{"compound": "shorted metal-ferroelectric-metal structure of Pca2_1 Hf0.5Zr0.5O2(001) with W(110) as top and bottom electrodes", "system": "8 cation planes, ordered alloy, coherently strained bcc W, abrupt single-domain, P (vs cubic fluorite) from bottom to top, H_i between cation planes 7 and 8 from the bottom, 1 per 79 Å², neutral cell", "method": "r2SCAN+rVV10", "remark": "not checked against measurements", "d(H–Zr) from the added H to the nearest Zr, relaxed [Å]": 2.39, "d(H–O) from the added H to the nearest O, relaxed [Å]": 0.98, "d(H–Hf) from the added H to the nearest Hf, relaxed [Å]": 2.61}